SnTiSe$_{4}$ (Pmn2$_{1}$) by PBEsol (remark: doubtful: it includes the strain energy of another functional's geometry) -> total energy with respect to the P3m1 configuration with 0% unlike-atom pairs 15.82 meV/atom
Ga$_{2}$TeSe (P3m1), P3m1 order with 17% unlike pairs by PBE+D3(BJ) -> total energy with respect to the P3m1 configuration with 0% unlike-atom pairs -0.227 meV/atom
AlGa$_{2}$In$_{3}$Sb$_{6}$ (P3m1), P3m1 order with 25% unlike pairs by HSEsol (remark: doubtful: it includes the strain energy of another functional's geometry) -> total energy with respect to the P3m1 configuration with 0% unlike-atom pairs 1.702 meV/atom